DFT results

| formula | space group | system | experiment | method | result |
|---|---|---|---|---|---|
| Ga7N4P3 | R3m | +1% uniaxial strain along [0001] | - | DFT-PBEsol | average volume per atom 14.9 Å³/atom |
| orthorhombic ZnSnPAs | I212121 | uniaxial strain ∥ [001]: +1.5% | - | SevenNet-l3i5 (machine-learned potential) | strain energy 0.866 meV atom⁻¹; σ (uniaxial, tension positive) 0.767 GPa |
| monoclinic lithium metahafnate | C2/m | - | Li2HfO3 (monoclinic, C2/c): formation enthalpy = -1774 kJ/mol (298 K) | MACE-MPA-0 (machine-learned potential) | E_form -2.93 eV/atom |
| trigonal Cs2MnNiI6 | P-3m1 | uniaxial strain ∥ [1-100]: -3.6% | - | DFT-PBE | maximum local spin moment 4.299 μB; strain energy 2.718 meV atom⁻¹; σ (uniaxial, tension positive) -0.589 GPa |